Simulation summary

tetragonal AuGaS2 [P42/m, No. 84], on the lattice of AuAlS2 by PET-OMat-S (machine-learned potential) -> bulk modulus 10 GPa
cubic K2BiRuO6 [Fm-3m, No. 225], on the lattice of K2NbRuO6 by MACE-MPA-0 (machine-learned potential) -> bulk modulus 181 GPa
tetragonal Pd2NiIn [P4/mmm, No. 123], on the lattice of Pd2AuIn by DFT (r2SCAN) (remark: doubtful: the run may have ended in a false, metastable or unconverged electronic or spin state) -> bulk modulus 77 GPa
monoclinic Y4SnAsS2 [P2/m, No. 10] by DFT (r2SCAN) -> bulk modulus 75 GPa